Computed values

When B-type yttrium oxide (+3.38% shear strain between [100] and [010]) is calculated with SOGGA, the calculated band gap is 3.93 eV. In experiments on unstrained Y2O3 (Ia-3), the band gap is 5.6 eV (approximate). When hexagonal Hf2ZrAl6 in P6/mmm is calculated with PBEsol+SOC, the calculated band gap is 0.00 eV. We ran DFT-PBEsol on ScPdAuSn in F-43m (on the lattice of ScPdCuSn) and found that its calculated band gap is 0.00 eV. When triclinic RbCdIrBrCl5 in P1 is calculated with HISS, the calculated band gap is 4.51 eV. When monoclinic Sr2P2O7 (strontium pyrophosphate) in C2/m (+2.25% shear strain between [001] and [010]) is calculated with r2SCAN+D4, the calculated band gap is 5.60 eV. We ran evGW@r2SCAN on rhombohedral Pb3Sc4O9 in R-3 and found that its calculated band gap is 3.23 eV. When hexagonal MoAs (molybdenum monoarsenide) in P63/mmc is calculated with DFT-HSE06, the calculated band gap is 0.00 eV. When alpha-hafnium (-1% biaxial strain in the (10-10) plane) is calculated with HSEsol, the calculated band gap is 0.00 eV. Experiment gives unstrained Hf (hcp, P63/mmc) a band gap of 0 eV (a metal, no gap). We ran r2SCAN+D3(BJ)-ATM on cesium silver bismuth chloride double perovskite in Fm-3m (-2.4% biaxial strain in the (001) plane) and found that its calculated band gap is 1.99 eV. Experimentally, unstrained Cs2AgBiCl6 (double perovskite, Fm-3m) has a band gap of 2.77 eV. We ran DFT-HSE06 on Mo4SnPN2 in P-6m2 and found that its calculated band gap is 0.00 eV. When tetragonal Hf4PdGa in I422 is calculated with AM05, the calculated band gap is 0.00 eV. When tetragonal Pd3CuSn2 in P4/mmm is calculated with DFT-HSE06, the calculated band gap is 0.00 eV. When delafossite CuInO2 in R-3m (+1.5% uniaxial strain along [11-20]) is calculated with HISS, the calculated band gap is 2.65 eV. When chalcopyrite CuBSe2 in I-42d is calculated with PBE0, the calculated band gap is 3.07 eV. We ran DFT-HSE06 on orthorhombic V6Mo3Ti2Cr in Immm and found that its calculated band gap is 0.00 eV. When orthorhombic SrTaNO2 in Ima2 is calculated with optB88-vdW, the calculated band gap is 0.90 eV. Measurements on SrTaNO2 (I4/mcm) find an optical gap of 2.1 eV (powder, diffuse reflectance onset).